Task: estimate the binary-encounter-Bethe (BEB) theory on G0W0 levels//ωB97X-D3(BJ) result for gaseous AlH2(NEtMe) (name: (ethylmethylamido)dihydridoaluminium) (remark: not checked against measurements).
Answer: 70 eV total electron ionisation (EI) cross-section 15.3 Å², 100 eV total electron ionisation (EI) cross-section 14.7 Å², 200 eV total electron ionisation (EI) cross-section 11.4 Å², 500 eV total electron ionisation (EI) cross-section 6.54 Å² and 1000 eV total electron ionisation (EI) cross-section 3.93 Å²

Task: estimate the binary-encounter-Bethe (BEB) theory on G0W0 levels//ωB97X-D3(BJ) result for gaseous Cu(acac) (name: (acetylacetonato)copper) (remark: not checked against measurements).
Answer: 70 eV total electron ionisation (EI) cross-section 19.5 Å², 100 eV total electron ionisation (EI) cross-section 19.7 Å², 200 eV total electron ionisation (EI) cross-section 16.9 Å², 500 eV total electron ionisation (EI) cross-section 10.8 Å² and 1000 eV total electron ionisation (EI) cross-section 6.82 Å²

Task: estimate the binary-encounter-Bethe (BEB) theory on G0W0 levels//ωB97X-D3(BJ) result for gaseous Me-amd (name: the neutral radical of the N,N'-dimethylacetamidinato ligand) (remark: not checked against measurements).
Answer: 70 eV total electron ionisation (EI) cross-section 15.4 Å², 100 eV total electron ionisation (EI) cross-section 15.0 Å², 200 eV total electron ionisation (EI) cross-section 12.0 Å², 500 eV total electron ionisation (EI) cross-section 7.08 Å² and 1000 eV total electron ionisation (EI) cross-section 4.30 Å²

Q: What does binary-encounter-Bethe (BEB) theory on G0W0 levels//ωB97X-D3(BJ) give for gaseous Re(O)H (name: hydridooxorhenium) (remark: not checked against measurements; a ground state's spin is unsure)?
A: The 70 eV total electron ionisation (EI) cross-section is 8.05 Å², the 100 eV total electron ionisation (EI) cross-section is 7.82 Å², the 200 eV total electron ionisation (EI) cross-section is 6.28 Å², the 500 eV total electron ionisation (EI) cross-section is 3.75 Å² and the 1000 eV total electron ionisation (EI) cross-section is 2.29 Å².

Q: What does binary-encounter-Bethe (BEB) theory on G0W0 levels//ωB97X-D3(BJ) give for gaseous AlH(NMe2)2 (name: bis(dimethylamido)hydridoaluminium) (remark: not checked against measurements)?
A: The 70 eV total electron ionisation (EI) cross-section is 20.7 Å², the 100 eV total electron ionisation (EI) cross-section is 20.0 Å², the 200 eV total electron ionisation (EI) cross-section is 15.6 Å², the 500 eV total electron ionisation (EI) cross-section is 9.05 Å² and the 1000 eV total electron ionisation (EI) cross-section is 5.45 Å².

Task: estimate the binary-encounter-Bethe (BEB) theory on G0W0 levels//ωB97X-D3(BJ) result for gaseous Cu(OH) (name: hydroxocopper) (remark: not checked against measurements).
Answer: 70 eV total electron ionisation (EI) cross-section 6.03 Å², 100 eV total electron ionisation (EI) cross-section 6.35 Å², 200 eV total electron ionisation (EI) cross-section 5.98 Å², 500 eV total electron ionisation (EI) cross-section 4.22 Å² and 1000 eV total electron ionisation (EI) cross-section 2.79 Å²

Q: What does binary-encounter-Bethe (BEB) theory on G0W0 levels//ωB97X-D3(BJ) give for gaseous BMe3(NHMe2) (name: (dimethylamine)trimethylboron) (remark: not checked against measurements)?
A: The 70 eV total electron ionisation (EI) cross-section is 21.3 Å², the 100 eV total electron ionisation (EI) cross-section is 20.5 Å², the 200 eV total electron ionisation (EI) cross-section is 16.0 Å², the 500 eV total electron ionisation (EI) cross-section is 9.30 Å² and the 1000 eV total electron ionisation (EI) cross-section is 5.60 Å².

Q: What does binary-encounter-Bethe (BEB) theory on G0W0 levels//ωB97X-D3(BJ) give for gaseous Ru(CO)4(N2) (name: tetracarbonyl(dinitrogen)ruthenium) (remark: not checked against measurements)?
A: The 70 eV total electron ionisation (EI) cross-section is 20.2 Å², the 100 eV total electron ionisation (EI) cross-section is 20.5 Å², the 200 eV total electron ionisation (EI) cross-section is 17.4 Å², the 500 eV total electron ionisation (EI) cross-section is 10.8 Å² and the 1000 eV total electron ionisation (EI) cross-section is 6.69 Å².

Q: What does binary-encounter-Bethe (BEB) theory on G0W0 levels//ωB97X-D3(BJ) give for gaseous ZnMe(OiPr) (name: isopropoxo(methyl)zinc) (remark: not checked against measurements)?
A: The 70 eV total electron ionisation (EI) cross-section is 16.4 Å², the 100 eV total electron ionisation (EI) cross-section is 16.3 Å², the 200 eV total electron ionisation (EI) cross-section is 13.7 Å², the 500 eV total electron ionisation (EI) cross-section is 8.52 Å² and the 1000 eV total electron ionisation (EI) cross-section is 5.34 Å².

Q: What does binary-encounter-Bethe (BEB) theory on G0W0 levels//ωB97X-D3(BJ) give for gaseous VCl3(SH) (name: trichloro(sulfanyl)vanadium) (remark: not checked against measurements)?
A: The 70 eV total electron ionisation (EI) cross-section is 17.5 Å², the 100 eV total electron ionisation (EI) cross-section is 16.9 Å², the 200 eV total electron ionisation (EI) cross-section is 13.2 Å², the 500 eV total electron ionisation (EI) cross-section is 7.67 Å² and the 1000 eV total electron ionisation (EI) cross-section is 4.62 Å².

Task: estimate the binary-encounter-Bethe (BEB) theory on G0W0 levels//ωB97X-D3(BJ) result for gaseous SiH2(OSiMe3) (name: dihydrido(trimethylsiloxo)silicon) (remark: not checked against measurements).
Answer: 70 eV total electron ionisation (EI) cross-section 18.4 Å², 100 eV total electron ionisation (EI) cross-section 17.7 Å², 200 eV total electron ionisation (EI) cross-section 13.8 Å², 500 eV total electron ionisation (EI) cross-section 7.94 Å² and 1000 eV total electron ionisation (EI) cross-section 4.78 Å²

Task: estimate the binary-encounter-Bethe (BEB) theory on G0W0 levels//ωB97X-D3(BJ) result for gaseous SeOCl (name: chlorooxoselenium) (remark: not checked against measurements).
Answer: 70 eV total electron ionisation (EI) cross-section 8.58 Å², 100 eV total electron ionisation (EI) cross-section 8.35 Å², 200 eV total electron ionisation (EI) cross-section 6.62 Å², 500 eV total electron ionisation (EI) cross-section 3.87 Å² and 1000 eV total electron ionisation (EI) cross-section 2.34 Å²

Q: What does binary-encounter-Bethe (BEB) theory on G0W0 levels//ωB97X-D3(BJ) give for gaseous SeHBr (name: bromohydridoselenium) (remark: not checked against measurements)?
A: The 70 eV total electron ionisation (EI) cross-section is 9.12 Å², the 100 eV total electron ionisation (EI) cross-section is 8.42 Å², the 200 eV total electron ionisation (EI) cross-section is 6.18 Å², the 500 eV total electron ionisation (EI) cross-section is 3.41 Å² and the 1000 eV total electron ionisation (EI) cross-section is 2.01 Å².

Q: What does binary-encounter-Bethe (BEB) theory on G0W0 levels//ωB97X-D3(BJ) give for gaseous NbH4 (name: niobium tetrahydride) (remark: not checked against measurements)?
A: The 70 eV total electron ionisation (EI) cross-section is 7.59 Å², the 100 eV total electron ionisation (EI) cross-section is 7.15 Å², the 200 eV total electron ionisation (EI) cross-section is 5.44 Å², the 500 eV total electron ionisation (EI) cross-section is 3.11 Å² and the 1000 eV total electron ionisation (EI) cross-section is 1.86 Å².

Task: estimate the binary-encounter-Bethe (BEB) theory on G0W0 levels//ωB97X-D3(BJ) result for gaseous W(PF3)4 (name: tetrakis(trifluorophosphine)tungsten) (remark: not checked against measurements).
Answer: 70 eV total electron ionisation (EI) cross-section 28.5 Å², 100 eV total electron ionisation (EI) cross-section 29.7 Å², 200 eV total electron ionisation (EI) cross-section 26.3 Å², 500 eV total electron ionisation (EI) cross-section 16.9 Å² and 1000 eV total electron ionisation (EI) cross-section 10.7 Å²

Q: What does binary-encounter-Bethe (BEB) theory on G0W0 levels//ωB97X-D3(BJ) give for gaseous WOI (name: iodooxotungsten) (remark: not checked against measurements)?
A: The 70 eV total electron ionisation (EI) cross-section is 12.2 Å², the 100 eV total electron ionisation (EI) cross-section is 11.5 Å², the 200 eV total electron ionisation (EI) cross-section is 8.91 Å², the 500 eV total electron ionisation (EI) cross-section is 5.15 Å² and the 1000 eV total electron ionisation (EI) cross-section is 3.11 Å².